| Compound | Symmetry | System | Theory | Result |
|---|---|---|---|---|
| IrTi$_4$Zr | C2/m | Ti-site Mo (Mo$_{\mathrm{Ti}}$) (13-fold site), 1-in-24 replacement | r2SCAN meta-GGA | DOS near E$_F$ (about ±0.4 eV) 1.005 states/eV per atom |
| As$_8$Mo$_2$NbTa | Pm | - | GGA-PBEsol | DOS near E$_F$ (about ±0.4 eV) 0.354 states/eV per atom; modulus of rigidity (Hill average) 92.04 GPa; modulus of elasticity (Hill average) 228.8 GPa; frequency of the highest optical mode at Γ in the computed cell 293.6 cm-1; ΔE$_{mix}$ vs. P2/m NbMoAs$_4$ and P2/m TaMoAs$_4$ 0.005 meV/atom; Poisson's ratio (Hill) 0.243 |
| Cr$_3$Cu$_2$SbSe$_8$ | R$\bar{3}$m | neutral Se-site vacancy (V$_{\mathrm{Se}}$) (next to 2 Cr, 1 Cu and 1 Sb), cell size N$_{atoms}$ = 28 | GGA-PBEsol | DOS near E$_F$ (about ±0.4 eV) 0.333 states/eV per atom; spin polarisation near the Fermi level 55.61 %; net magnetic moment of the simulation cell (spin only) 16.2 μ_B; largest local spin magnetic moment μ$_{spin}$ 2.808 μ_B |
| SrNi4In2 | I4/mcm | - | mBEEF | DOS near E$_F$ (about ±0.4 eV) 0.848 states/eV per atom |
| LaNi$_4$Zn$_2$ | I4/mmm | neutral Ni-on-Zn antisite defect (Ni$_{\mathrm{Zn}}$), cell size N$_{atoms}$ = 28 | GGA-PBEsol | DOS near E$_F$ (about ±0.4 eV) 0.942 states/eV per atom |
| AlCMo$_2$ | R3m | Mo-site Nb (Nb$_{\mathrm{Mo}}$) (site 2 of 2), 1-in-14 replacement | HSE06 hybrid DFT | DOS near E$_F$ (about ±0.4 eV) 0.398 states/eV per atom |
| Sr2RhPtN | P4/mmm | As substituting for N, 1 in 6 | HISS | DOS near E$_F$ (about ±0.4 eV) 0.206 states/eV per atom |
| Ba$_5$Cd$_3$Zn$_3$ | P$\bar{6}$m2 | - | GGA-PBEsol | DOS near E$_F$ (about ±0.4 eV) 0.884 states/eV per atom; ΔE$_{mix}$ vs. P$\bar{6}$m2 Ba$_5$Zn$_6$ and P$\bar{6}$m2 Ba$_5$Cd$_6$ -4.376 meV/atom |